First-principles data

1. HfTaTe (space group No. 129): HSE06+D3(BJ) average volume per atom 21.1 Å³/atom
2. Co3SiTi2 (10-10) (space group No. 194), 12.4 Å film: HISS DOS within ~0.2 eV of E_F 0.459 states/eV per atom
3. Au4Nb (101) (space group No. 87), 10.5 Å film: PET-OMat-S (machine-learned potential) E_surf 1.30 J m⁻²
4. Cl2IV (space group No. 38): HSE06+D3(BJ) highest spin moment of any atom 1.865 μB
5. A15 CoV3, zinc-on-vanadium substitution (Zn(V)), 1 in 24: SevenNet-l3i5 (machine-learned potential) energy of substitution 0.83 eV
6. Cu2S2SiTe2Zn (space group No. 42): M06-SX direction-averaged hole mass m_h (harmonic mean) 0.399 mₑ
7. BrMo3S3 (space group No. 148), neutral molybdenum vacancy defect (VMo), 28-atom cell: r²SCAN DOS within ~0.4 eV of E_F 0.405 states/eV per atom
8. B2CoNi (space group No. 12): r²SCAN Θ_D (elastic) 735.4 K
9. BaPdSi3 (100) (space group No. 107), 6.6 Å film: r²SCAN DOS within ~0.2 eV of E_F 0.530 states/eV per atom
10. Au8CuGe2 (space group C2/m), (010) surface, 10.6 Å film: HISS theoretical band gap 0.00 eV
11. AlHO5Te (space group No. 15): r²SCAN E_f -1.66 eV atom⁻¹
12. Ag2F6GaPd (space group No. 2), neutral palladium on the silver site (PdAg), 30-atom cell: r2SCAN+SOC (remark: doubtful: the average over energy may be far from the value at the Fermi level itself, and can even change the other way) DOS within ~0.4 eV of E_F 0.386 states/eV per atom